Computed values

Within r²SCAN with HSE06 band edges, interstitial H in β-SbO2 (space group C2/c) (in the growth that favours it most) is found to have a formation energy with Fermi level in mid gap of 0.28 eV. Sulfur-site nitrogen (NS) in silver gallium sulfide (space group Pna2$_1$) (4a site at x = 0.06, y = 0.61, z = 0.65, growth conditions giving the lowest defect formation energy) was studied in r²SCAN with HSE06 band edges, where its formation energy with Fermi level in mid gap equals 2.40 eV. Zinc-site aluminum (AlZn) in GaZnLa$_3$Se$_7$ (space group P6$_3$) (Δμ at the growth limit of lowest defect ΔH$_f$) was studied in r²SCAN+rVV10 with HSE06 band edges, where its formation energy with Fermi level in mid gap equals 0.92 eV. A selenium vacancy (VSe) in Nb$_2$Se$_9$ (space group P$\bar{1}$) (2i site, fractional coordinates 0.23, 0.43, 0.09, growth regime where this defect forms most readily) was studied in r²SCAN+rVV10 with HSE06 band edges (remark: further charges may be stable; From another starting structure this defect rearranged the whole cell, so a lower form exists, its energies are upper limits, and its levels may be wrong), where its formation energy with Fermi level in mid gap equals 0.70 eV.